Computed values

r2SCAN meta-GGA gives a Ga atom (bonded to 4 O; 3.10 Å from the defect) at an O vacancy holding one H (charge -1; as H on metal; the missing O was bonded to 1 In, 1 Ga and 1 Zn; nearest metals Ga at 1.8 Å, Zn at 1.9 Å, In at 2.6 Å, Ga at 2.8 Å and Ga at 3.4 Å) in amorphous InGaZnO<sub>4</sub> with a low mass density of 5.53 g cm⁻³ (remark: not checked against measurements; a learned potential made the glass; metals trap two of the electrons, and in HSE06 such forms are almost never as stable as charge +1; without the cell's charged background, about 0.2 eV higher per unit of positive charge; with the core hole its sign may differ) a Ga 1s BE shift (initial state only) vs. mean Ga BE of the defect-free film of 0.19 eV and a change in the atom's initial-state Ga 1s binding energy on introducing the defect of 0.21 eV.